Simulation summary

| formula | symmetry | theory | result |
|---|---|---|---|
| K3PmEr2Te6 | C2/m | r²SCAN+rVV10 | electron effective mass along the b axis 0.41 m0; electron mass parallel to the a-axis 0.41 m0; m_e* (⊥ ab) 0.74 m0 |
| Ba5V3O12Cl | P63/m | r2SCAN | electron mass m* in the basal (ab) plane 44 m0; electron effective mass along c 6.4 m0 |
| Bi2AlS4I | C2/m, #12 | r²SCAN+rVV10 | m_e* (7° from a*) 0.34 m0; electron effective mass along the b axis 0.42 m0; electron mass 7° off the c-axis 0.74 m0 |
| Cr2S2ICl | Pmm2, #25 | r²SCAN+rVV10 | electron effective mass along the b axis 0.22 m0; electron mass parallel to the a-axis 15 m0; electron effective mass along c 48 m0 |
| Gd2H4Se | R-3m, #166 | r2SCAN | electron mass m* in the basal (ab) plane 1.9 m0; electron effective mass along c 1.7 m0 |
| SrPt(SO4)2 | C2/m | r2SCAN | electron effective mass along the b axis 0.86 m0 |
| CsAgPdBr6 | P312, #149 | r²SCAN+rVV10 | electron mass m* in the basal (ab) plane 4.5 m0; electron effective mass along c 6.4 m0 |
| Na3LiTh2Se6 | C2/m, #12 | r²SCAN+rVV10 | conduction-band effective mass along the [101] axis 0.68 m0; electron effective mass along the b axis 0.77 m0; conduction-band effective mass along the [10−1] axis 1.4 m0 |
| Ca(ClO4)2·4H2O | P-1, #2 | r²SCAN+rVV10 | m_e* (19° from a*) 0.57 m0; electron effective mass at 16° from the b axis 0.59 m0; electron mass 9° off the ab-plane normal 0.62 m0 |
| RbNiScCl6 | P312, #149 | r²SCAN+U+rVV10 | electron mass m* in the basal (ab) plane 17 m0; electron effective mass along c 48 m0 |
| LiCa2NSe | P4/mmm | r2SCAN | electron mass m* in the basal (ab) plane 0.45 m0; electron effective mass along c 0.36 m0 |
| Pa(SO4)2F | P-3m1, #164 | r2SCAN | electron mass m* in the basal (ab) plane 7.2 m0; electron effective mass along c 3.4 m0 |
| AsTeSe2 | P1, #1 | r²SCAN+rVV10 | electron effective mass at 11° from the b axis 0.39 m0; electron effective mass at 19° from [11−1] 1.4 m0; electron effective mass at 26° from [101] 3.5 m0 |
| Cs4IrO5 | I4, #79 | r2SCAN | electron mass m* in the basal (ab) plane 5.7 m0; electron effective mass along c 3.1 m0 |
| RbSb3Se5 | Pnma, #62 | r²SCAN+rVV10 | electron effective mass along the b axis 0.15 m0; electron effective mass along c 0.60 m0; electron mass parallel to the a-axis 2.5 m0 |
| LiNd6O4(BO3)3F2 | C2/c | r2SCAN | electron effective mass along the b axis 1.1 m0; electron mass parallel to the a-axis 1.4 m0; m_e* (⊥ ab) 8.4 m0 |
| Ba4LaCrTi4O15 | Cmmm, #65 | r²SCAN+U | electron effective mass along c 0.65 m0; electron mass parallel to the a-axis 5.9 m0; electron effective mass along the b axis 19 m0 |
| γ-caesium lead iodide | - | r²SCAN+rVV10 | electron effective mass along c 0.29 m0; electron mass parallel to the a-axis 0.32 m0; electron effective mass along the b axis 0.55 m0 |
| BaMo6O10 | Pnma | r²SCAN+U | electron effective mass along the b axis 2.4 m0; electron mass parallel to the a-axis 5.2 m0; electron effective mass along c 10 m0 |
| beta-SeO2 | Pmc21 | r²SCAN+rVV10 | electron mass parallel to the a-axis 0.44 m0; electron effective mass along the b axis 2.3 m0; electron effective mass along c 6.4 m0 |
| monoclinic β-molybdic oxide | - | r2SCAN | electron mass 2° off the c-axis 0.33 m0; electron effective mass along the b axis 1.3 m0; m_e* (2° from a*) 1.4 m0 |
| C12H22Br2MgN10O6 | P-1, #2 | r²SCAN+rVV10 | electron effective mass along the b axis 4.4 m0; electron mass 11° off the ab-plane normal 44 m0 |
| PbCdOF2 | Cmcm, #63 | r²SCAN+rVV10 | electron effective mass along the b axis 0.35 m0; electron mass parallel to the a-axis 0.41 m0; electron effective mass along c 0.48 m0 |
| C4H18Ca2Cl4O8 | P2_1/c, #14 | r²SCAN+rVV10 | m_e* (2° from [100]) 0.56 m0; electron effective mass along the b axis 0.61 m0; electron mass 2° off the ab-plane normal 2.3 m0 |